Calculated properties

Task: estimate the transition-state theory on optB88-vdW//r2SCAN+rVV10 result for the reaction Ru(EtCp)2 → C14H17Ru* + H* (by C-H scission; Ru(EtCp)2 = bis(ethylcyclopentadienyl)ruthenium) at a full inhibitor layer of pyridine (bound by pyridine → C5H4N* + ½ H2; 4.7 per nm²), less one molecule per cell, on bare W(110) (1.48 nm² cell, gas at 10 Pa) (remark: not checked against measurements; the inhibitors move aside, over an unknown barrier; with estimated vibrations).
Answer: Arrhenius activation energy at 250 °C, relative to the adsorbed state 1.09 eV, decadic logarithm of the rate coefficient in s⁻¹ for reaction out of the adsorbed state at 250 °C 2.1, log10 of the back-reaction rate constant in s⁻¹ at 250 °C 6.1 and log10 of the reaction probability at 250 °C -6.0

Q: What does transition-state theory on optB88-vdW//r2SCAN+rVV10 give for the reaction O-H* + SiMe2(nBu)(NMe2) → O-SiMe2(nBu)* + HNMe2 (SiMe2(nBu)(NMe2) = butyl(dimethylamino)dimethylsilane) on methylated amorphous SiO2 (a model of SiOCH), with 2.8 Si-CH3 and 1.4 OH per nm² (1.45 nm² cell, gas at 10 Pa) (remark: r2SCAN+rVV10 missed its lab check on sticking probabilities; one patch of a glass that a learned potential made; the slab may have a lower form)?
A: The Arrhenius activation energy at 250 °C, relative to the adsorbed state is 0.60 eV, the decadic logarithm of the rate coefficient in s⁻¹ for reaction out of the adsorbed state at 250 °C is 5.7, the log10 of the back-reaction rate constant in s⁻¹ at 250 °C is -0.2 and the log10 of the reaction probability at 250 °C is -1.7.

Task: estimate the transition-state theory on r2SCAN+rVV10 result for the reaction N-H* + SiMe2(nBu)(NMe2) → N-SiMe2(nBu)* + HNMe2 (SiMe2(nBu)(NMe2) = butyl(dimethylamino)dimethylsilane) on NH2/NH-terminated amorphous Si3N4 (4.3 NH2/nm², 4.3 NH/nm²) (2.33 nm² cell, gas at 10 Pa) (remark: this method missed its lab check on sticking probabilities; its edge-sharing tetrahedra may be unusually reactive; one patch of a glass that a learned potential made; the slab has a lower form).
Answer: Arrhenius activation energy at 250 °C, relative to the adsorbed state 1.39 eV, log10 A (s⁻¹), reaction from the adsorbed state, 250 °C 11.3, decadic logarithm of the rate coefficient in s⁻¹ for reaction out of the adsorbed state at 250 °C -2.1, log10 of the back-reaction rate constant in s⁻¹ at 250 °C -3.6 and log10 of the reaction probability at 250 °C -14.0

Q: What does transition-state theory on optB88-vdW//r2SCAN+rVV10 give for the reaction Hf(NO3)4 → HfN4O12* (with its ring open) at a full inhibitor layer of bis(dimethylamino)dimethylsilane (bound by SiMe2(NMe2)2 → SiC6H17N2* + ½ H2; 1.9 per nm²) on bare Ru(0001) slab (1.57 nm² cell, gas at 10 Pa) (remark: not checked against measurements; the inhibitors move aside, over an unknown barrier; with estimated vibrations)?
A: The Arrhenius activation energy at 250 °C, relative to the adsorbed state is 0.24 eV, the decadic logarithm of the rate coefficient in s⁻¹ for reaction out of the adsorbed state at 250 °C is 10.8, the log10 of the back-reaction rate constant in s⁻¹ at 250 °C is 2.3 and the log10 of the reaction probability at 250 °C is 0.0.

Q: What does transition-state theory on rev-vdW-DF2//r2SCAN+rVV10 give for the reaction [C4H9S]* + HfCl4 → Cl* + [C4H9S]HfCl3 at a full inhibitor layer of butanethiol (bound by BuSH → C4H9S* + ½ H2; 6.1 per nm²) on bare Co(0001) slab (1.47 nm² cell, gas at 10 Pa) (remark: not checked against measurements; a higher saddle may lie on the way; an inhibitor lifts off the surface, over an unknown barrier; an unconfirmed saddle; with estimated vibrations)?
A: The Arrhenius activation energy at 250 °C, relative to the adsorbed state is 2.03 eV, the decadic logarithm of the rate coefficient in s⁻¹ for reaction out of the adsorbed state at 250 °C is -7.4, the log10 of the back-reaction rate constant in s⁻¹ at 250 °C is 0.8 and the log10 of the reaction probability at 250 °C is -22.6.

Q: What does transition-state theory on optB88-vdW//r2SCAN+rVV10 give for the reaction O-H* + MoCl5 → O-MoCl4* + HCl at a full inhibitor layer of trimethoxy(propyl)silane (bound by Si(nPr)(OMe)3 + H* → SiC5H13O2* + CH4O; 2.0 per nm²), less one molecule per cell, on amorphous TiO2 with 4.1 OH per nm² (1.46 nm² cell, gas at 10 Pa) (remark: not checked against measurements; one patch of a glass that a learned potential made; with estimated vibrations)?
A: The Arrhenius activation energy at 400 °C, relative to the adsorbed state is 1.11 eV, the decadic logarithm of the rate coefficient in s⁻¹ for reaction out of the adsorbed state at 400 °C is 4.9, the log10 of the back-reaction rate constant in s⁻¹ at 400 °C is 8.6 and the log10 of the reaction probability at 400 °C is -1.4.

Q: What does transition-state theory on r2SCAN+rVV10 give for the reaction HfCl4 → HfCl3* + Cl* at a full inhibitor layer of aniline (bound by aniline → aniline*; 1.8 per nm²) on bare Pt(111) slab (1.67 nm² cell, gas at 10 Pa) (remark: not checked against measurements; from a constrained structure, not a true saddle; the top may be a constrained point on the way into the layer; with estimated vibrations)?
A: The Arrhenius activation energy at 250 °C, relative to the adsorbed state is 0.32 eV, the log10 A (s⁻¹), reaction from the adsorbed state, 250 °C is 13.5, the decadic logarithm of the rate coefficient in s⁻¹ for reaction out of the adsorbed state at 250 °C is 10.4, the log10 of the back-reaction rate constant in s⁻¹ at 250 °C is 3.4 and the log10 of the one-way (forward) rate per site in s⁻¹ at 250 °C, with no reverse reaction is 4.1.

Q: What does transition-state theory on rev-vdW-DF2//r2SCAN+rVV10 give for the reaction C5H7O2* + H2 → Hacac + H* at a full inhibitor layer of acetylacetone (enol) (bound by Hacac + OH* → C5H7O2* + H2O; 3.6 per nm²) on amorphous Al2O3 with 7.2 OH per nm² (1.11 nm² cell, gas at 10 Pa) (remark: r2SCAN+rVV10 missed its lab check on layers' densities and losses; one patch of a glass that a learned potential made; the slab has a lower form)?
A: The Arrhenius activation energy at 250 °C, relative to the adsorbed state is 1.81 eV, the decadic logarithm of the rate coefficient in s⁻¹ for reaction out of the adsorbed state at 250 °C is -6.2, the log10 of the back-reaction rate constant in s⁻¹ at 250 °C is 12.4 and the log10 of the reaction probability at 250 °C is -19.4.

Q: What does transition-state theory on HSE06-D3(BJ)//r2SCAN+rVV10 give for the reaction Mo(CO)6 → Mo(CO)5* + CO on Cu2O(100) with a bridging OH density of 5.6 nm⁻², as a model of the native oxide on Cu (1.43 nm² cell, gas at 10 Pa) (remark: r2SCAN+rVV10 missed its lab check on sticking probabilities)?
A: The Arrhenius activation energy at 250 °C, relative to the adsorbed state is 1.20 eV, the decadic logarithm of the rate coefficient in s⁻¹ for reaction out of the adsorbed state at 250 °C is 0.5, the log10 of the back-reaction rate constant in s⁻¹ at 250 °C is 8.6 and the log10 of the reaction probability at 250 °C is -10.9.

Q: What does transition-state theory on HSE06-D3(BJ)//r2SCAN+rVV10 give for the reaction Cl* + PH2(tBu) → PH(tBu)* + HCl (PH2(tBu) = (tert-butyl)phosphine) on Si(100)-(2×1), with one Cl on each dimer atom (1.18 nm² cell, gas at 10 Pa) (remark: r2SCAN+rVV10 missed its lab check on sticking probabilities; a higher saddle may lie on the way; the saddle may be that of another motion)?
A: The Arrhenius activation energy at 250 °C, relative to the adsorbed state is 0.96 eV, the decadic logarithm of the rate coefficient in s⁻¹ for reaction out of the adsorbed state at 250 °C is 1.1, the log10 of the back-reaction rate constant in s⁻¹ at 250 °C is 6.3 and the log10 of the reaction probability at 250 °C is -12.7.

Q: What does transition-state theory on r2SCAN+rVV10 give for the reaction RuO4 → RuO3* + O* at a full inhibitor layer of aniline (bound by aniline → C6H6N* + ½ H2; 5.4 per nm²), less one molecule per cell, on bare Cu(111) slab (1.48 nm² cell, gas at 10 Pa) (remark: not checked against measurements; from a constrained structure, not a true saddle; the adsorbed precursor is ionized, so this holds only at about one per cell; the rate leaves out the wait in a deeper state, so may be far too fast; the top may be a constrained point on the way into the layer; with estimated vibrations)?
A: The Arrhenius activation energy at 250 °C, relative to the adsorbed state is 0.91 eV, the log10 A (s⁻¹), reaction from the adsorbed state, 250 °C is 12.1 and the decadic logarithm of the rate coefficient in s⁻¹ for reaction out of the adsorbed state at 250 °C is 3.3.

Task: estimate the transition-state theory on rev-vdW-DF2//r2SCAN+rVV10 result for the reaction WF6 → WF5* + F* at a full inhibitor layer of acetylacetone (enol) (bound by Hacac → C5H7O2* + ½ H2; 3.4 per nm²), less one molecule per cell, on bare (100) face of TiN (1.78 nm² cell, gas at 10 Pa) (remark: not checked against measurements; from a constrained structure, not a true saddle; its electronic state is in doubt; the adsorbed precursor is ionized, so this holds only at about one per cell; the rate leaves out the wait in a deeper state, so may be far too fast; the top may be a constrained point on the way into the layer; with estimated vibrations).
Answer: Arrhenius activation energy at 400 °C, relative to the adsorbed state 0.51 eV and decadic logarithm of the rate coefficient in s⁻¹ for reaction out of the adsorbed state at 400 °C 8.3

Task: estimate the transition-state theory on optB88-vdW//r2SCAN+rVV10 result for the reaction O-H* + Ru(tmm)(CO)3 → O-Ru(CO)3(tmm·H)* (Ru(tmm)(CO)3 = tricarbonyl(trimethylenemethane)ruthenium) at a full inhibitor layer of bis(dimethylamino)dimethylsilane (bound by SiMe2(NMe2)2 + H* → SiC4H12N* + C2H7N; 1.9 per nm²) on disordered RuO2 on Ru(0001) with an OH density of 3.8 nm⁻² (ruthenium native-oxide model) (1.57 nm² cell, gas at 10 Pa) (remark: not checked against measurements; from a constrained structure, not a true saddle; its electronic state is in doubt; one patch of a glass that a learned potential made; the true top may be higher; with estimated vibrations).
Answer: Arrhenius activation energy at 250 °C, relative to the adsorbed state 1.62 eV, decadic logarithm of the rate coefficient in s⁻¹ for reaction out of the adsorbed state at 250 °C -3.2 and log10 of the one-way (forward) rate per site in s⁻¹ at 250 °C, with no reverse reaction -10.6

Q: What does transition-state theory on r2SCAN+rVV10 give for the reaction Ti(NMe2)4 → C8H23N4Ti* + H* (by C-H scission; Ti(NMe2)4 = tetrakis(dimethylamido)titanium) on bare Mo(110) slab (1.12 nm² cell, gas at 10 Pa) (remark: this method missed its lab check on sticking probabilities)?
A: The Arrhenius activation energy at 250 °C, relative to the adsorbed state is 0.33 eV, the log10 A (s⁻¹), reaction from the adsorbed state, 250 °C is 13.1, the decadic logarithm of the rate coefficient in s⁻¹ for reaction out of the adsorbed state at 250 °C is 10.0, the log10 of the back-reaction rate constant in s⁻¹ at 250 °C is -0.6 and the log10 of the reaction probability at 250 °C is 0.0.

Q: What does transition-state theory on HSE06-D3(BJ)//r2SCAN+rVV10 give for the reaction O-H* + Hf(MeCp)2Me(OMe) → O-Hf(MeCp)2(OMe)* + CH4 (Hf(MeCp)2Me(OMe) = methoxo(methyl)bis(methylcyclopentadienyl)hafnium) at a full inhibitor layer of butylphosphonic acid (bound by BuPO3H2 + OH* → PC4H10O3* + H2O; 3.3 per nm²), less one molecule per cell, on amorphous HfO2 film surface with an areal OH density of 6.7/nm² (1.19 nm² cell, gas at 10 Pa) (remark: not checked against measurements; an unconfirmed saddle; one patch of a glass that a learned potential made; with estimated vibrations)?
A: The Arrhenius activation energy at 250 °C, relative to the adsorbed state is 0.95 eV, the decadic logarithm of the rate coefficient in s⁻¹ for reaction out of the adsorbed state at 250 °C is 2.3 and the log10 of the reaction probability at 250 °C is -4.2.

Q: What does transition-state theory on HSE06-D3(BJ)//r2SCAN+rVV10 give for the reaction O-H* + MoOCl4 → O-MoOCl3* + HCl on amorphous Ta2O5 film surface with an areal OH density of 4.7/nm² (1.27 nm² cell, gas at 10 Pa) (remark: r2SCAN+rVV10 missed its lab check on sticking probabilities; a lower path may exist; a proton moves first, over the path's highest saddle; includes a surface proton's move; one patch of a glass that a learned potential made; other bonds change too; the slab has a lower form)?
A: The Arrhenius activation energy at 250 °C, relative to the adsorbed state is 0.21 eV and the decadic logarithm of the rate coefficient in s⁻¹ for reaction out of the adsorbed state at 250 °C is 10.5.

Task: estimate the transition-state theory on rev-vdW-DF2//r2SCAN+rVV10 result for the reaction O-H* + Ru(EtCp)2 → O-Ru(EtCp)* + EtCpH (Ru(EtCp)2 = bis(ethylcyclopentadienyl)ruthenium) at a full inhibitor layer of butanethiol (bound by BuSH + OH* → C4H9S* + H2O; 5.2 per nm²), less one molecule per cell, on amorphous InGaZnO4 with 6.9 OH per nm² (1.16 nm² cell, gas at 10 Pa) (remark: not checked against measurements; a higher saddle may lie on the way; a lower path may exist; a spectator ligand has slipped on or left its metal; one patch of a glass that a learned potential made; the reference layer relaxed to a lower form; the slab has a lower form; with estimated vibrations).
Answer: Arrhenius activation energy at 250 °C, relative to the adsorbed state 4.09 eV, decadic logarithm of the rate coefficient in s⁻¹ for reaction out of the adsorbed state at 250 °C -26.7, log10 of the back-reaction rate constant in s⁻¹ at 250 °C 11.6 and log10 of the reaction probability at 250 °C -39.9